the product complex of the gas-phase ligand exchange Ni(acac)2 + Al(CH3)2Cl → Ni(acac)Cl + Al(acac)(CH3)2, triplet; acac: acetylacetonate; ωB97X-D3(BJ); length of the Ni–O bond that is cleaved in the reaction: 1.99 Å; Ni-O MBO (bond broken on reaction): 0.72; length of the Al–Cl bond that is cleaved in the reaction: 3.80 Å; Al-Cl MBO (bond broken on reaction): 0.07; r_Ni–Cl (bond formed during the reaction): 2.24 Å; Mayer bond order of the Ni–Cl bond formed in the reaction: 0.74